Calculated properties

Task: estimate the CCSD(T)//ωB97X-D3(BJ) result for the ionizing collision of an electron with a free CoOBr molecule producing CoBr + O⁺ + 2e (remark: not checked against measurements).
Answer: minimum energy thermochemically required for the reaction at 0 K 17.93 eV

Task: estimate the ωB97M-V//ωB97X-D3(BJ) result for the gas-phase dissociative ionization e⁻ + GeMe3(OPh) → GeMe3 + OPh⁺ + 2 e⁻ (remark: not checked against measurements).
Answer: minimum energy thermochemically required for the reaction at 0 K 11.93 eV

Task: estimate the B2GP-PLYP-D3(BJ)//ωB97X-D3(BJ) result for the gas-phase dissociative electron attachment e⁻ + Me2CO → CH3C(O)CH2⁻ + H (parent molecule: acetone) (remark: not checked against measurements).
Answer: minimum energy thermochemically required for the reaction at 0 K 2.34 eV

Q: What does CCSD(T)//ωB97X-D3(BJ) give for the ionizing collision of an electron with a free SnHI2 molecule producing SnHI + I⁺ + 2e (remark: not checked against measurements)?
A: The minimum energy thermochemically required for the reaction at 0 K is 11.54 eV.

Task: estimate the r2SCAN-D4//ωB97X-D3(BJ) result for the gas-phase dissociative electron attachment e⁻ + Nb(NtBu)Br2 → NbBr2 + NtBu⁻ (remark: not checked against measurements).
Answer: minimum energy thermochemically required for the reaction at 0 K 5.03 eV

Task: estimate the B2GP-PLYP-D3(BJ)//ωB97X-D3(BJ) result for the gas-phase dissociative ionization e⁻ + MoO2(Me-amd)2 → MoO2(Me-amd) + Me-amd⁺ (rearranged) + 2 e⁻ (Me-amd: N,N'-dimethylacetamidinato) (remark: not checked against measurements).
Answer: minimum energy thermochemically required for the reaction at 0 K 11.33 eV

Q: What does PBE0-D3(BJ)//ωB97X-D3(BJ) give for electron-impact cracking of RuCl3(NH2) gas to RuCl2(NH2)⁺ + Cl + 2e⁻ (remark: not checked against measurements)?
A: The minimum energy thermochemically required for the reaction at 0 K is 11.14 eV.

Task: estimate the PBE0-D3(BJ)//ωB97X-D3(BJ) result for the gas-phase dissociative ionization e⁻ + Ni(CO)3(NCMe) → Ni(CO)3 + MeCN⁺ + 2 e⁻ (NCMe: acetonitrile) (remark: not checked against measurements; the double hybrid and the other functionals disagree).
Answer: minimum energy thermochemically required for the reaction at 0 K 12.39 eV

Task: estimate the B2GP-PLYP-D3(BJ)//ωB97X-D3(BJ) result for the gas-phase dissociative electron attachment e⁻ + ZrF4(PMe3) → ZrF3(PMe3)⁻ + F (remark: not checked against measurements; a ground state's spin is unsure).
Answer: minimum energy thermochemically required for the reaction at 0 K 6.40 eV

Q: What does ωB97M-V//ωB97X-D3(BJ) give for electron-impact cracking of TiClBr3 gas to TiBr3⁺ + Cl + 2e⁻ (remark: not checked against measurements)?
A: The minimum energy thermochemically required for the reaction at 0 K is 12.54 eV.

Task: estimate the B2GP-PLYP-D3(BJ)//ωB97X-D3(BJ) result for the gas-phase dissociative electron attachment e⁻ + MoF4(NH2) → MoF3(NH2) + F⁻ (remark: not checked against measurements).
Answer: minimum energy thermochemically required for the reaction at 0 K 1.29 eV

Task: estimate the CCSD(T)//ωB97X-D3(BJ) result for SH(g) + e⁻ → S⁻(g) + H(g) (remark: not checked against measurements).
Answer: minimum energy thermochemically required for the reaction at 0 K 1.56 eV